At the transition-state theory with Eckart tunneling on ωB97M-V//ωB97X-D3(BJ) level, WO(NH2)3F + NH3 → WO(NH2)4 + HF (gas-phase protonolysis) (remark: this method missed its lab check on rates) shows a log10 of the rate constant in cm³ molecule⁻¹ s⁻¹ (100 °C, high-pressure limit) of -26.0, a log10 of the rate constant in cm³ molecule⁻¹ s⁻¹ (200 °C, high-pressure limit) of -22.7, a log10 of the rate constant in cm³ molecule⁻¹ s⁻¹ (300 °C, high-pressure limit) of -20.9 and a log10 of the rate constant in cm³ molecule⁻¹ s⁻¹ (400 °C, high-pressure limit) of -19.7.
According to r2SCAN-D4/SMD//B3LYP-D4, cleavage of Si-C in Si(OH)3-C6H5(aq) under acid hydrolysis by H3O⁺, cluster model of an as-deposited or plasma-exposed low-k dielectric film (3 additional explicit water molecules, 1 M etchant, direct pathway without adduct formation) (remark: this method missed its lab check; the change with temperature is unreliable; probably too high, as the hydronium must stay beside the bond) has a log10 of the Eyring rate per bond in s⁻¹ (80 °C, 1 mol/L of etchant) of -4.7 and a log10 of the Eyring rate per bond in s⁻¹ (160 °C, 1 mol/L of etchant) of -3.4.
According to r2SCAN molecular dynamics, the recoil ejection of O from the surface of rearranged form of fluorinated wurtzite ZnO(10-10), with F (outward normal impulse on the oxygen atom, bound to the surface via 3 zinc neighbors and recessed 1.73 Å from the highest atom, 1.34 nm² simulation cell at 0 K) (remark: not checked against measurements; from the kinematics of one elastic head-on hit from behind, so not a sputtering threshold) has a minimum He ion energy to give the threshold recoil of 11.1 eV, a minimum Ne ion energy to give the threshold recoil of 7.19 eV, a minimum Ar ion energy to give the threshold recoil of 8.69 eV, a minimum Kr ion energy to give the threshold recoil of 13.2 eV, a minimum Xe ion energy to give the threshold recoil of 18.3 eV and a minimum electron energy to give the threshold recoil of 49.3 keV.
According to optB88-vdW//rev-vdW-DF2, acac dissociation from adsorbed Al(acac)(CH3)2 to Al(CH3)2* + acac* on Co(0001) (acac: acetylacetonate) (remark: the same calculation in rev-vdW-DF2 missed its lab check; a lower path, on which other bonds change too, may exist; only an estimate, as no saddle converged; further bonds break past the saddle) has an activation barrier from the adsorbed reactant of 1.44 eV and an energy of the transition state relative to the gas-phase reactant of 0.16 eV.
According to rev-vdW-DF2, an ordered monolayer of the sulfonic acid C8H18O3S (R-SO3H → RSO3* + ½ H2, R = octyl) on bare (110)-oriented tantalum surface (coverage 5.21 molecules nm⁻², 2 per surface cell) (remark: this kind of calculation missed its lab check; such tilts were far too large) has a mean tilt of the tails from the surface normal of 23 degrees.
According to r2SCAN (VASP), B substituting for In at the (111) coherent twin boundary in indium phosphide (F-43m) (twinned by rotation, not reflection, net charge 0) (remark: not checked against measurements; a relaxation didn't converge) has a segregation energy (on the site nearest the fault plane, negative if bound) of 0.054 eV and a segregation energy (on the lowest site near the fault, negative if bound) of -0.017 eV.
At the r2SCAN+rVV10 + harmonic transition-state theory on rescaled r2SCAN geometries and vibrations level, He_{i} migration in rhodium silicide (Pnma) (kick-out of Si by He, fastest direction [010], p(He) = 1 bar, dilute limit, no compound formation) (remark: not checked against measurements) shows a log10 of the permeability in atoms/(m s) (100 °C) of -48.8, a log10 of the permeability in atoms/(m s) (400 °C) of -19.9 and a log10 of the permeability in atoms/(m s) (800 °C) of -6.4.
At the r2SCAN+rVV10 level, the band of the O-H stretch of OH bonded to Hf and Si (one mode per cell) at the reacting site before the step Hf-O-H* + Hf(NMe2)4 → Hf-O-Hf(NMe2)3* + HNMe2 (earlier: HfCl4 binds at O-H and loses Cl as HCl, then H2O replaces the grafted group's Cl with OH, releasing HCl (three times)) on α-cristobalite SiO2(101) with 4.9 single silanols per nm² (1.6 nm² cell) shows a mean length of the stretching bonds of 0.969 Å and a Cartesian force constant between the bond's two atoms (along the bond) of 46.2 eV/Å².
At the r2SCAN+rVV10 level, the reaction Ge-Ge + HF → Ge-F + H-Ge of one molecule with one Ge-Ge bond in glassy GeSe (at one 2.5 Å bond picked for a low product, with the attacked Ge bonded to 3 Se and 1 Ge, and the leaving Ge to 4 Ge at angles of 82°, 107° and 112° to the bond) (remark: this method missed its lab check on reaction energies; a learned potential made the glass) shows a reaction energy (from the free gas and the empty glass, negative if favourable) of -0.21 eV.
According to HSE06 on r2SCAN geometries, an O atom (bonded to 3 Ga; 3.73 Å from the defect) at interstitial H (charge +1; as a hydroxyl; nearest metals Ga at 2.4 Å, In at 2.6 Å, Ga at 2.7 Å, In at 2.7 Å and Ga at 2.8 Å) in amorphous In-Ga-O with In:Ga = 2:1 (remark: such values missed their lab check; a learned potential made the glass) has a quadrupole coupling C_Q of ¹⁷O of 5.89 MHz.
According to r2SCAN+rVV10 on rescaled r2SCAN geometries, Cl at a vacancy trap on the N sublattice of Ti2CN (I4_1/amd) (Cl next to 6 Ti, 8 C and 4 N) (remark: not checked against measurements; the lowest interstitial has a host atom off its site, which may take a high barrier to reach; in the undisturbed crystal it would dissolve less, bind to vacancies much more strongly and perhaps move faster; the small cell strains the interstitial, raising its energy) has a binding energy of interstitial Cl to the vacancy (positive if they attract, without zero-point energy) of 6.29 eV and a binding energy of interstitial Cl to the vacancy (positive if they attract, with zero-point energy from r2SCAN) of 6.29 eV.
At the HSE06 ΔSCF on r2SCAN geometries level, C on Al's site next to Ge on Al's site in alpha-Al2O3 (R-3c) (charge 0, atom: Al with 6 O at 1.86 to 2.19 Å and 1 C at 2.10 Å, 2.1 Å from the defect) (remark: such values missed their lab check, which had only other elements) shows a core-level Al 2p binding-energy shift (relative to the perfect crystal) of -0.13 eV.